First-principles data

## SrAl2SiS6 (C2/c)
r2SCAN+rVV10 shifted to the HSE06 gap results
long-wavelength limit of the optical refractive index n$_{∞}$: 2.08
optical permittivity ε$_{opt}$: 4.35
n at 589 nm: 2.15
long-wavelength birefringence: 0.061
optical birefringence at 589 nm: 0.068
V$_{d}$: 24